| formula | system | theory | remark | result |
|---|---|---|---|---|
| gaseous Mg(NH2)(OiPr) | name: amido(isopropoxo)magnesium | G0W0@ωB97X-D3(BJ)//ωB97X-D3(BJ) | not checked against measurements | binding energy of occupied level 2, counted from the highest, with levels of like energy grouped 9.6 eV; binding energy of occupied level 3, counted from the highest, with levels of like energy grouped 12.5 eV; binding energy of occupied level 4, counted from the highest, with levels of like energy grouped 12.5 eV; binding energy of occupied level 5, counted from the highest, with levels of like energy grouped 13.3 eV; binding energy of occupied level 6, counted from the highest, with levels of like energy grouped 13.5 eV; binding energy of occupied level 7, counted from the highest, with levels of like energy grouped 14.4 eV |
| gaseous ZnO | name: zinc monoxide | G0W0@ωB97X-D3(BJ)//ωB97X-D3(BJ) | not checked against measurements; spin-contaminated | binding energy of occupied level 2, counted from the highest, with levels of like energy grouped 10.8 eV; binding energy of occupied level 3, counted from the highest, with levels of like energy grouped 11.5 eV; binding energy of occupied level 4, counted from the highest, with levels of like energy grouped 12.3 eV; binding energy of occupied level 5, counted from the highest, with levels of like energy grouped 13.3 eV; binding energy of occupied level 6, counted from the highest, with levels of like energy grouped 18.0 eV; binding energy of occupied level 7, counted from the highest, with levels of like energy grouped 18.1 eV |
| gaseous MgCl(NiPr2) | name: chloro(diisopropylamido)magnesium | G0W0@ωB97X-D3(BJ)//ωB97X-D3(BJ) | not checked against measurements | binding energy of occupied level 2, counted from the highest, with levels of like energy grouped 10.4 eV; binding energy of occupied level 3, counted from the highest, with levels of like energy grouped 11.2 eV; binding energy of occupied level 4, counted from the highest, with levels of like energy grouped 11.8 eV; binding energy of occupied level 5, counted from the highest, with levels of like energy grouped 12.2 eV; binding energy of occupied level 6, counted from the highest, with levels of like energy grouped 12.3 eV; binding energy of occupied level 7, counted from the highest, with levels of like energy grouped 12.7 eV |
| gaseous InH3(NHMe2) | name: (dimethylamine)trihydridoindium | G0W0@ωB97X-D3(BJ)//ωB97X-D3(BJ) | not checked against measurements | binding energy of occupied level 2, counted from the highest, with levels of like energy grouped 10.7 eV; binding energy of occupied level 3, counted from the highest, with levels of like energy grouped 13.7 eV; binding energy of occupied level 4, counted from the highest, with levels of like energy grouped 14.1 eV; binding energy of occupied level 5, counted from the highest, with levels of like energy grouped 14.3 eV; binding energy of occupied level 6, counted from the highest, with levels of like energy grouped 14.9 eV; binding energy of occupied level 7, counted from the highest, with levels of like energy grouped 16.2 eV |
| gaseous AlF3 | name: aluminium trifluoride | G0W0@ωB97X-D3(BJ)//ωB97X-D3(BJ) | not checked against measurements | binding energy of occupied level 2, counted from the highest, with levels of like energy grouped 16.0 eV; binding energy of occupied level 3, counted from the highest, with levels of like energy grouped 16.5 eV; binding energy of occupied level 4, counted from the highest, with levels of like energy grouped 17.1 eV; binding energy of occupied level 5, counted from the highest, with levels of like energy grouped 18.3 eV; binding energy of occupied level 6, counted from the highest, with levels of like energy grouped 37.2 eV |
| gaseous SbCl2(OSiMe3) | name: dichloro(trimethylsiloxo)antimony | G0W0@ωB97X-D3(BJ)//ωB97X-D3(BJ) | not checked against measurements | binding energy of occupied level 2, counted from the highest, with levels of like energy grouped 10.7 eV; binding energy of occupied level 3, counted from the highest, with levels of like energy grouped 11.5 eV; binding energy of occupied level 4, counted from the highest, with levels of like energy grouped 11.7 eV; binding energy of occupied level 5, counted from the highest, with levels of like energy grouped 11.9 eV; binding energy of occupied level 6, counted from the highest, with levels of like energy grouped 12.4 eV; binding energy of occupied level 7, counted from the highest, with levels of like energy grouped 12.4 eV |
| gaseous TeI4 | name: tellurium tetraiodide | G0W0@ωB97X-D3(BJ)//ωB97X-D3(BJ) | not checked against measurements | binding energy of occupied level 2, counted from the highest, with levels of like energy grouped 9.1 eV; binding energy of occupied level 3, counted from the highest, with levels of like energy grouped 9.3 eV; binding energy of occupied level 4, counted from the highest, with levels of like energy grouped 10.4 eV; binding energy of occupied level 5, counted from the highest, with levels of like energy grouped 10.6 eV; binding energy of occupied level 6, counted from the highest, with levels of like energy grouped 10.8 eV; binding energy of occupied level 7, counted from the highest, with levels of like energy grouped 11.1 eV |
| gaseous Zn(NHMe)2 | name: bis(methylamido)zinc | G0W0@ωB97X-D3(BJ)//ωB97X-D3(BJ) | not checked against measurements | binding energy of occupied level 2, counted from the highest, with levels of like energy grouped 11.5 eV; binding energy of occupied level 3, counted from the highest, with levels of like energy grouped 12.0 eV; binding energy of occupied level 4, counted from the highest, with levels of like energy grouped 13.9 eV; binding energy of occupied level 5, counted from the highest, with levels of like energy grouped 13.9 eV; binding energy of occupied level 6, counted from the highest, with levels of like energy grouped 14.4 eV; binding energy of occupied level 7, counted from the highest, with levels of like energy grouped 15.2 eV |